cubic ZnSe, -0.8% [001] uniaxial strain by DFT-PBEsol -> strain-induced change in total energy 0.278 meV/atom, tension-positive uniaxial stress -0.389 GPa